Simulation summary

With DFT-PBEsol, we obtain for a neutral Ta vacancy (site 2 of 2) in Ta3VN4 (P-6m2) (32-atom cell) (remark: doubtful) a total spin magnetic moment of the cell of 0.187 μ_B and a highest spin moment of any atom of 0.030 μ_B. With r²SCAN+D3(BJ)-ATM, we obtain for a neutral Nb vacancy (4-fold site) in MgTiNb2O8 (C2) (24-atom supercell) a total spin magnetic moment of the cell of 5 μ_B and a highest spin moment of any atom of 1.172 μ_B. With HSEsol, we obtain for a neutral O vacancy (next to 2 Ni) in BiInNi2O6 (R3) (40-atom supercell) a total spin magnetic moment of the cell of 10 μ_B and a highest spin moment of any atom of 1.642 μ_B. With r²SCAN+D3(BJ)-ATM, we obtain for K on the Lu site in scheelite LuVO4 (1 of 8 replaced) a total spin magnetic moment of the cell of 1.999 μ_B and a highest spin moment of any atom of 0.135 μ_B. Calculations on a neutral U vacancy in U2O2Te (I4/mmm) (25-atom cell) with DFT-HSE06 yield a total spin magnetic moment of the cell of 24 μ_B and a highest spin moment of any atom of 1.983 μ_B. With DFT-PBEsol, we obtain for a neutral Au vacancy in MgAuF5 (P-1) (28-atom supercell) a total spin magnetic moment of the cell of 1 μ_B and a highest spin moment of any atom of 0.521 μ_B. With mBEEF, we obtain for a neutral O vacancy (3-fold site) in LiMnPO4 (Cmcm) (28-atom supercell) (remark: not the ground state) a total spin magnetic moment of the cell of 20 μ_B and a highest spin moment of any atom of 4.607 μ_B. Calculations on Rh on the Pt site in Fr2PtH2 (I4/mmm) (1 of 5 replaced) with DFT-r2SCAN yield a total spin magnetic moment of the cell of 1 μ_B. Calculations on a neutral O vacancy (1-fold site) in ZnV2O6 (Amm2) (36-atom supercell) with DFT-PBEsol (remark: doubtful: the moment doesn't fit the electron count, so bands are partly filled on this k-mesh) yield a total spin magnetic moment of the cell of 1.792 μ_B and a highest spin moment of any atom of 0.812 μ_B. Calculations on P on the Te site (site 2 of 2) in InGa2TeSe2 (P3m1) (1 of 8 replaced) with PBEsol+D3(BJ) (remark: doubtful) yield a total spin magnetic moment of the cell of 0.001 μ_B and a highest spin moment of any atom of 0.000 μ_B. With EV93, we obtain for a neutral Br vacancy in TaCl3Br (Immm) (30-atom supercell) a total spin magnetic moment of the cell of 1.013 μ_B and a highest spin moment of any atom of 0.255 μ_B. Calculations on Re substituting for Sb (next to 6 Se) in Sb2Se2Te (R3m) (1 in 14) with HLE17 yield a total spin magnetic moment of the cell of 2.003 μ_B and a highest spin moment of any atom of 1.622 μ_B. Calculations on a neutral Mg vacancy (5-fold site) in Mg3BN3 (P4/mmm) (56-atom supercell) with DFT-PBEsol (remark: doubtful: the moment doesn't fit the electron count, so bands are partly filled on this k-mesh) yield a total spin magnetic moment of the cell of 0.629 μ_B and a highest spin moment of any atom of 0.090 μ_B. Calculations on Ni on the Rh site in InRhF6 (R-3) (1 of 4 replaced) with DFT-r2SCAN (remark: doubtful) yield a total spin magnetic moment of the cell of 3 μ_B. With rVV10, we obtain for N substituting for O in TeOF2 (Pca21) (12.5% N) a total spin magnetic moment of the cell of 1 μ_B and a highest spin moment of any atom of 0.667 μ_B. With mBEEF, we obtain for Se on the Ga site in Ga2S2Te (I4_1md) (1 of 12 replaced) a total spin magnetic moment of the cell of 1 μ_B and a highest spin moment of any atom of 0.314 μ_B. With r²SCAN+D3(BJ), we obtain for Y on the Mo site in tetragonal SrMoO4 (12.5% Y substitution) a total spin magnetic moment of the cell of 3 μ_B and a highest spin moment of any atom of 0.631 μ_B. With DFT-r2SCAN, we obtain for Pd on the Li site (site 1 of 3) in β-Li3TaO4 (1 of 12 replaced) a total spin magnetic moment of the cell of 1 μ_B and a highest spin moment of any atom of 0.729 μ_B. Calculations on Te on the Si site in C40 CrSi2 (1 of 18 replaced) with PBEsol+U (remark: doubtful: the moment doesn't fit the electron count, so bands are partly filled on this k-mesh) yield a total spin magnetic moment of the cell of 13.59 μ_B and a highest spin moment of any atom of 1.984 μ_B. With DFT-PBEsol, we obtain for Cd substituting for Ta (3-fold site) in Ba5Ta4O15 (P-3m1) (1 in 4) a total spin magnetic moment of the cell of 3 μ_B and a highest spin moment of any atom of 0.894 μ_B. With DFT-PBEsol, we obtain for Se on the I site in RaBiO2I (Cmcm) (1 of 8 replaced) a total spin magnetic moment of the cell of 1 μ_B. With DFT (LDA), we obtain for a neutral N vacancy in InGa4NAs4 (R3m) (40-atom cell) (remark: doubtful) a total spin magnetic moment of the cell of 0.000 μ_B and a highest spin moment of any atom of 0.000 μ_B. With DFT-r2SCAN, we obtain for a neutral O vacancy (next to 1 H) in H2CuFe2As2O10 (P-1) (34-atom supercell) (remark: not the ground state; doubtful: the cells may be in different spin or electronic states, so their differences needn't come from the stated change) a total spin magnetic moment of the cell of 20 μ_B. With r²SCAN+D3(BJ)-ATM, we obtain for Hg substituting for Al in BaAlBO3F2 (P-62c) (1 in 6) a total spin magnetic moment of the cell of 1 μ_B and a highest spin moment of any atom of 0.151 μ_B.